[r²SCAN] CaCoGa2 in R-3m: electrons per atom (filled shells, Co 3d) = 8.0, band centre from the Fermi level (filled shells, Co 3d) = -1.55 eV, electrons per atom (filled shells, Ga 4s) = 1.2, band centre from the Fermi level (filled shells, Ga 4s) = -6.68 eV, electrons per atom (filled shells, Ga 4p) = 2.6, band centre from the Fermi level (filled shells, Ga 4p) = -2.98 eV
[r2SCAN+rVV10] CrMoSe2S2 in P-6m2: electrons per atom (filled shells, S 3p) = 4.3, band centre from the valence band top (filled shells, S 3p) = -3.81 eV
[r2SCAN+rVV10] Ti2Te3 in P-31c, #163: electrons per atom (filled shells, Ti 3d) = 2.9, band centre from the Fermi level (filled shells, Ti 3d) = -2.20 eV, electrons per atom (filled shells, Te 5s) = 1.8, band centre from the Fermi level (filled shells, Te 5s) = -11.77 eV, electrons per atom (filled shells, Te 5p) = 4.5, band centre from the Fermi level (filled shells, Te 5p) = -3.44 eV
[r²SCAN] ZrNb2 in P63/mmc: electrons per atom (filled shells, Zr 4d) = 2.9, band centre from the Fermi level (filled shells, Zr 4d) = -1.16 eV, electrons per atom (filled shells, Nb 4d) = 4.3, band centre from the Fermi level (filled shells, Nb 4d) = -1.56 eV
[r2SCAN+U] CuMgMn3O8 in C2/m, #12: electrons per atom (filled shells, Cu 3d) = 9.2, band centre from the valence band top (filled shells, Cu 3d) = -3.46 eV, electrons per atom (filled shells, Mn 3d) = 4.8, band centre from the valence band top (filled shells, Mn 3d) = -4.16 eV, electrons per atom (filled shells, O 2p) = 5.0, band centre from the valence band top (filled shells, O 2p) = -3.13 eV
[r²SCAN] ZnGeTeO6 in P312, #149: electrons per atom (filled shells, Te 5s) = 0.7, band centre from the valence band top (filled shells, Te 5s) = -9.56 eV, electrons per atom (filled shells, Te 5p) = 1.2, band centre from the valence band top (filled shells, Te 5p) = -5.26 eV, electrons per atom (filled shells, O 2p) = 5.0, band centre from the valence band top (filled shells, O 2p) = -2.55 eV
[r²SCAN] LaPdGeP in P4/nmm, #129: electrons per atom (filled shells, La 5d) = 1.9, electrons per atom (filled shells, La 4f) = 0.2, band centre from the Fermi level (filled shells, La 4f) = -1.67 eV, electrons per atom (filled shells, Pd 4d) = 9.3, band centre from the Fermi level (filled shells, Pd 4d) = -3.49 eV, electrons per atom (filled shells, Ge 4s) = 1.4
[r²SCAN] Sc4Mg5Pd2 in P2/m: electrons per atom (filled shells, Sc 3d) = 2.0, band centre from the Fermi level (filled shells, Sc 3d) = -1.50 eV, electrons per atom (filled shells, Pd 4d) = 9.3, band centre from the Fermi level (filled shells, Pd 4d) = -3.88 eV
[r²SCAN] TlHSeO4 in P2_1/m, #11: electrons per atom (filled shells, Tl 6s) = 1.9, band centre from the valence band top (filled shells, Tl 6s) = -1.87 eV, electrons per atom (filled shells, Tl 6p) = 0.4, band centre from the valence band top (filled shells, Tl 6p) = -2.85 eV, electrons per atom (filled shells, H 1s) = 0.4, band centre from the valence band top (filled shells, H 1s) = -7.57 eV
[r²SCAN] ScMgCo in Cmcm, #63: electrons per atom (filled shells, Sc 3d) = 2.0, band centre from the Fermi level (filled shells, Sc 3d) = -1.70 eV, electrons per atom (filled shells, Co 3d) = 7.9, band centre from the Fermi level (filled shells, Co 3d) = -2.06 eV
[r2SCAN+rVV10] Cs3PrPm2S6 in C2/m, #12: electrons per atom (filled shells, Cs 5p) = 6.0, band centre from the valence band top (filled shells, Cs 5p) = -7.78 eV, electrons per atom (filled shells, Pr 5d) = 1.8, electrons per atom (filled shells, Pm 5d) = 1.8, electrons per atom (filled shells, S 3p) = 4.9, band centre from the valence band top (filled shells, S 3p) = -1.19 eV
[r²SCAN] Y2Ga2Al in P4/mbm, #127: electrons per atom (filled shells, Al 3p) = 2.2, band centre from the Fermi level (filled shells, Al 3p) = -2.56 eV
[r²SCAN] Gd2Ge2O7 (gadolinium pyrogermanate) in C2/m, #12: electrons per atom (filled shells, Gd 5d) = 1.1, band centre from the valence band top (filled shells, Gd 5d) = -2.31 eV, electrons per atom (filled shells, Gd 4f) = 7.1, band centre from the valence band top (filled shells, Gd 4f) = -1.88 eV, electrons per atom (filled shells, Ge 4s) = 0.5, band centre from the valence band top (filled shells, Ge 4s) = -6.71 eV
[r²SCAN] Ca2Cu3Ga4Al in P-4m2, #115: electrons per atom (filled shells, Al 3p) = 2.4, band centre from the Fermi level (filled shells, Al 3p) = -3.58 eV
[r²SCAN] CaY2Ge2 in P4/mbm: electrons per atom (filled shells, Y 4d) = 2.1, band centre from the Fermi level (filled shells, Y 4d) = -1.76 eV, electrons per atom (filled shells, Ge 4s) = 1.4, band centre from the Fermi level (filled shells, Ge 4s) = -8.54 eV, electrons per atom (filled shells, Ge 4p) = 3.3, band centre from the Fermi level (filled shells, Ge 4p) = -2.37 eV
[r²SCAN] Ti2Rh3Pd3 in Pmmm: electrons per atom (filled shells, Ti 3d) = 2.7, band centre from the Fermi level (filled shells, Ti 3d) = -2.45 eV, electrons per atom (filled shells, Rh 4d) = 8.3, band centre from the Fermi level (filled shells, Rh 4d) = -2.65 eV, electrons per atom (filled shells, Pd 4d) = 9.2, band centre from the Fermi level (filled shells, Pd 4d) = -3.55 eV
[r²SCAN] TlLu(CO3)2 in C2/c, #15: electrons per atom (filled shells, Lu 4f) = 14, band centre from the valence band top (filled shells, Lu 4f) = -2.16 eV, electrons per atom (filled shells, C 2p) = 1.4, band centre from the valence band top (filled shells, C 2p) = -6.09 eV, electrons per atom (filled shells, O 2p) = 4.7, band centre from the valence band top (filled shells, O 2p) = -3.21 eV
[r²SCAN] Yb2In in Pnma, #62: electrons per atom (filled shells, Yb 5d) = 1.6, band centre from the Fermi level (filled shells, Yb 5d) = -2.02 eV, electrons per atom (filled shells, Yb 4f) = 13.8, band centre from the Fermi level (filled shells, Yb 4f) = -0.33 eV, electrons per atom (filled shells, In 5s) = 1.0, band centre from the Fermi level (filled shells, In 5s) = -5.55 eV
[r2SCAN+U+rVV10] CoFe2Br8 in C2/m, #12: electrons per atom (filled shells, Co 3d) = 7.3, band centre from the valence band top (filled shells, Co 3d) = -3.47 eV, electrons per atom (filled shells, Fe 3d) = 5.9, band centre from the valence band top (filled shells, Fe 3d) = -5.47 eV, electrons per atom (filled shells, Br 4p) = 5.5, band centre from the valence band top (filled shells, Br 4p) = -1.64 eV
[r²SCAN] BaAuZn2P in I4mm, #107: electrons per atom (filled shells, Ba 5p) = 6.0, band centre from the Fermi level (filled shells, Ba 5p) = -13.65 eV, electrons per atom (filled shells, Au 5d) = 9.8, band centre from the Fermi level (filled shells, Au 5d) = -4.99 eV, electrons per atom (filled shells, Zn 3d) = 10, band centre from the Fermi level (filled shells, Zn 3d) = -7.58 eV
[r²SCAN] La2Pt4GaSb3 in P-4m2, #115: electrons per atom (filled shells, Sb 5p) = 3.3, band centre from the Fermi level (filled shells, Sb 5p) = -4.21 eV
[r2SCAN+U] FeSc(AsO4)2 in I-4m2, #119: electrons per atom (filled shells, As 4p) = 1.2, band centre from the valence band top (filled shells, As 4p) = -4.53 eV, electrons per atom (filled shells, O 2p) = 5.0, band centre from the valence band top (filled shells, O 2p) = -2.29 eV
[r²SCAN] Ba2CuZnSn2 in P-6m2, #187: electrons per atom (filled shells, Ba 5p) = 6.0, band centre from the Fermi level (filled shells, Ba 5p) = -13.57 eV, electrons per atom (filled shells, Cu 3d) = 9.8, band centre from the Fermi level (filled shells, Cu 3d) = -2.51 eV, electrons per atom (filled shells, Zn 3d) = 10, band centre from the Fermi level (filled shells, Zn 3d) = -7.19 eV
[r2SCAN+U] Pu(TeO3)2 in P2_1/c, #14: electrons per atom (filled shells, Pu 6d) = 1.4, band centre from the valence band top (filled shells, Pu 6d) = -3.65 eV, electrons per atom (filled shells, Pu 5f) = 4.7, band centre from the valence band top (filled shells, Pu 5f) = -1.58 eV, electrons per atom (filled shells, Te 5s) = 1.3, band centre from the valence band top (filled shells, Te 5s) = -8.11 eV
[r2SCAN+U] MnCr3P6Te2O24 in P1: electrons per atom (filled shells, Te 5s) = 1.7, band centre from the valence band top (filled shells, Te 5s) = -10.55 eV, electrons per atom (filled shells, Te 5p) = 2.0, band centre from the valence band top (filled shells, Te 5p) = -5.28 eV, electrons per atom (filled shells, O 2p) = 5.0, band centre from the valence band top (filled shells, O 2p) = -4.20 eV
[r2SCAN+rVV10] PbGeS3 in P2_1/c, #14: electrons per atom (filled shells, Pb 6s) = 1.9, band centre from the valence band top (filled shells, Pb 6s) = -6.64 eV, electrons per atom (filled shells, Pb 6p) = 1.5, electrons per atom (filled shells, Ge 4s) = 1.2, band centre from the valence band top (filled shells, Ge 4s) = -10.08 eV, electrons per atom (filled shells, Ge 4p) = 2.2
[r²SCAN] Y2BiSbO8 in Cmmm, #65: electrons per atom (filled shells, Y 4d) = 1.1, band centre from the valence band top (filled shells, Y 4d) = -2.58 eV, electrons per atom (filled shells, Bi 6s) = 1.0, band centre from the valence band top (filled shells, Bi 6s) = -9.06 eV, electrons per atom (filled shells, Bi 6p) = 1.1, band centre from the valence band top (filled shells, Bi 6p) = -4.12 eV
[r2SCAN+rVV10] C10H4Cl4N2O2 in C2/c, #15: electrons per atom (filled shells, N 2p) = 3.6, band centre from the valence band top (filled shells, N 2p) = -3.92 eV, electrons per atom (filled shells, Cl 3p) = 5.0, band centre from the valence band top (filled shells, Cl 3p) = -2.88 eV
[r2SCAN+U] CeVF6 in C2/m, #12: electrons per atom (filled shells, Ce 5d) = 0.9, band centre from the valence band top (filled shells, Ce 5d) = -6.16 eV, electrons per atom (filled shells, Ce 4f) = 1.2, band centre from the valence band top (filled shells, Ce 4f) = -0.31 eV, electrons per atom (filled shells, V 3d) = 2.9, band centre from the valence band top (filled shells, V 3d) = -3.27 eV
[r2SCAN+rVV10] C10H10Cl2N6O in P-1, #2: electrons per atom (filled shells, C 2p) = 2.7, band centre from the valence band top (filled shells, C 2p) = -5.41 eV, electrons per atom (filled shells, H 1s) = 0.6, band centre from the valence band top (filled shells, H 1s) = -6.31 eV, electrons per atom (filled shells, O 2p) = 4.7, band centre from the valence band top (filled shells, O 2p) = -3.27 eV
[r2SCAN+rVV10] C13H12N4O2S2 in P-1: electrons per atom (filled shells, N 2p) = 3.4, band centre from the valence band top (filled shells, N 2p) = -4.05 eV, electrons per atom (filled shells, S 3p) = 3.8, band centre from the valence band top (filled shells, S 3p) = -3.58 eV
[r²SCAN] CrFe2Ir9 in P4/mmm, #123: electrons per atom (filled shells, Cr 3d) = 5.0, band centre from the Fermi level (filled shells, Cr 3d) = -2.54 eV, electrons per atom (filled shells, Fe 3d) = 6.5, band centre from the Fermi level (filled shells, Fe 3d) = -3.60 eV, electrons per atom (filled shells, Ir 5d) = 7.9, band centre from the Fermi level (filled shells, Ir 5d) = -3.61 eV